crystal & system & theory & remark & Hirshfeld moment of Bi [μB] & net spin moment [μB] \\
\hline
single Bi atom on Se-deficient freestanding monolayer 1T-HfSe$_{2}$, one Se atom removed from the top surface & where it lands from below & r²SCAN+rVV10 & the spin state depends on the k-mesh & 0.84 & 1 \\